DFT results

* FeScTaO5 in P4/nmm, #129: r2SCAN+U E_f -2.77 eV atom⁻¹
* SrTa3O4 in P4mm: r²SCAN E_f -2.48 eV atom⁻¹
* BiSi2O4 in P2221: r2SCAN+rVV10 E_f -2.57 eV atom⁻¹
* SrLa2Al2CrO9 in I4/mmm, #139: HSE06 E_f -3.10 eV atom⁻¹
* TaMo4C in P4/nmm, #129: r²SCAN E_f -0.24 eV atom⁻¹
* Cs2AgAlAs2 in P4_2/m, #84: r2SCAN+rVV10 E_f -0.57 eV atom⁻¹
* FePdSb4 in P2_1/c, #14: r2SCAN+rVV10 E_f -0.09 eV atom⁻¹
* RbSiNH4F14 in I-4: r²SCAN E_f -1.88 eV atom⁻¹